Simulation summary

crystal & space group & system & functional & result & experimental value \\
\hline
trigonal MgZnO$_{2}$ & P3m1 & - & GLLB-SC & calculated E$_{gap}$ 3.96 eV & Mg0.5Zn0.5O (alloy): band gap 4.5 eV (film, metastable solid solution) \\
cubic BaZrO$_{3}$ & Pm$\bar{3}$m & +2.4% uniaxial deformation along [001] & PBE & energy difference ΔE with respect to the unstrained lattice 6.255 meV per atom; longitudinal stress in uniaxial tension (+) or compression (−) 5.481 GPa & - \\